HSE12s predicts that the (10-10) facet of Co-Pt-Ni compound CoPt2Ni3 [P-3m1] (film 9.1 angstroms in thickness) (remark: doubtful: it includes the strain energy of another functional's geometry) has an E_surf of 1.60 J/m^2.
SCAN+rVV10 gives the Ag-Cu-Au compound Ag5CuAu [P2/m] (remark: doubtful: it includes the strain energy of another functional's geometry) a ΔEf of -0.01 eV per atom.
EAM (force field) predicts that L12 FeNi3 has a bulk modulus B0 of 298 GPa.
PBEsol predicts that the (100) surface of Ca2Pt2Ge [Fdd2] (9.7 Å film) has an E_surf of 1.28 J/m^2.
r2SCAN predicts that Si substituting for O (site 1 of 2) in 6H-BaFeO3 [P63/mmc] (1 in 18) has a density of states within about 0.4 eV of the Fermi energy of 0.266 states/eV per atom, a DOS spin polarization near EF of -9.18 %, a total spin moment ms of the cell of 25.78 μ_B and a highest spin moment of any atom of 3.818 μ_B.
HSE06 predicts that the (11-20) surface of InAl2P2Sb [P3m1] (8.1 Å film) has a computed E_gap of 1.38 eV.
HSE06 gives the (1 0 0) facet of indium aluminum antimonide (In3AlSb4) [C2/m] (film 7.0 angstroms in thickness) (remark: doubtful) a density of states within about 0.2 eV of the Fermi energy of 0.252 states/eV per atom.
PET-MAD-S 1.6 (machine-learned potential) predicts that the (100) surface of Au8In [C2/m] (8.6 Å film) has an E_surf of 0.97 J/m^2.